Q: What does r²SCAN give for interstitial F at the Si core of the Lomer edge dislocation in SiC (F-43m) (Burgers vector 1/2⟨110⟩, line along ⟨110⟩, glide plane (001), core structure: 5/7 ring, one defect per 12.3 Å of line) (remark: this method missed its lab check in Si; the crystal between the cell's cores is strongly sheared)?
A: The binding energy to the dislocation (positive if they attract, Fermi level 0.34 eV above the valence band) is 4.95 eV and the binding energy to the dislocation (positive if they attract, Fermi level 1.66 eV above the valence band) is 3.32 eV.